First-principles data

DFT-r2SCAN gives MgTa4O11(001) surface (space group C2) a γ_surf of 1.73 J m-2.
DFT-r2SCAN gives SrSnTe2(31-1) surface (space group C2/m) a γ_surf of 0.21 J m-2.
DFT-r2SCAN gives BaPTe3(001) surface (space group P21/c) a γ_surf of 0.28 J m-2.
DFT-r2SCAN predicts that TlBa2NbO6(301) surface (space group I4/m) has a γ_surf of 1.04 J m-2.
r²SCAN+rVV10 gives IrTe3(10-2) surface (space group P21/c) a γ_surf of 0.64 J m-2.
DFT-r2SCAN predicts that the (110) surface of MgCrRhS4 (space group Imma) (remark: may be polar) has a γ_surf of 0.96 J m-2.
DFT-r2SCAN predicts that Ag2Hg(100) surface (space group Immm) has a γ_surf of 0.73 J m-2.
DFT-r2SCAN gives PdCdAs(001) surface (space group I4/mmm) a γ_surf of 0.69 J m-2.
DFT-r2SCAN predicts that Fe2NiBe2Ga(101) surface (space group P4/mmm) has a γ_surf of 2.03 J m-2.
r²SCAN+rVV10 predicts that BaW6Te6(11-20) surface (space group P-6) has a γ_surf of 0.39 J m-2.
r²SCAN+rVV10 gives the (111) surface of Cs3NbTe4 (space group Pnma) a γ_surf of 0.23 J m-2.
r²SCAN+rVV10 gives tetragonal scheelite bismuth vanadate(001) surface a γ_surf of 0.63 J m-2.
r²SCAN+rVV10 predicts that the (0001) surface of NaPrSnSe3 (space group P3m1) has a γ_surf of 0.37 J m-2.
DFT-r2SCAN predicts that Sc3CuAl7Ge(112) surface (space group Pmmm) has a γ_surf of 1.37 J m-2.
DFT-r2SCAN gives the (112) surface of Gd2Fe3Ni7 (space group C2/m) a γ_surf of 2.04 J m-2.
r²SCAN+rVV10 predicts that the (100) surface of InAl3As4 (space group P-43m) has a γ_surf of 1.16 J m-2.
r²SCAN+rVV10 predicts that CsBr2Cl5(110) surface (space group P-1) has a γ_surf of 0.17 J m-2.
r²SCAN+rVV10 gives the (100) surface of CdBe4Te5 (space group P-4m2) a γ_surf of 0.49 J m-2.
DFT-r2SCAN predicts that the (10-13) surface of MoSi2 (molybdenum disilicide) (space group P6222) has a γ_surf of 2.35 J m-2.
DFT-r2SCAN predicts that Ga4BiSb3(210) surface (space group P-43m) has a γ_surf of 0.66 J m-2.
DFT-PBEsol predicts that YZrRu(102) surface (space group Pnma) has a γ_surf of 1.48 J m-2.
DFT-r2SCAN predicts that Ti3NbC2N2(01-18) surface (space group R-3m) has a γ_surf of 1.55 J m-2.
DFT-r2SCAN predicts that Zr6Ti2Re(01-12) surface (space group R-3) has a γ_surf of 1.81 J m-2.
r²SCAN+rVV10 gives BaSnO2S(212) surface (space group P4/mmm) (remark: perhaps lowered by a distortion) a γ_surf of 0.50 J m-2.
DFT-PBEsol predicts that the (331) surface of ScCu2Al (space group Fm-3m) has a γ_surf of 1.73 J m-2.
r²SCAN+U predicts that PtWO4(001) surface (space group Pnma) has a γ_surf of 0.38 J m-2.
DFT-r2SCAN predicts that the (010) surface of Zn2SiS2 (space group Pmn21) has a γ_surf of 0.46 J m-2.
DFT-r2SCAN gives SrFe2O4(20-1) surface (space group P21) a γ_surf of 1.18 J m-2.
r²SCAN+rVV10 predicts that CaGe4Se5(210) surface (space group P1) has a γ_surf of 0.43 J m-2.
DFT-r2SCAN predicts that the (11-23) surface of SrTiO3 (strontium titanate) (space group R3c) has a γ_surf of 1.25 J m-2.
r²SCAN+rVV10 gives B8AsP(0001) surface (space group R3m) (remark: may be polar) a γ_surf of 2.51 J m-2.
DFT-r2SCAN gives the (010) surface of BaGeN2 (space group Cmce) a γ_surf of 0.58 J m-2.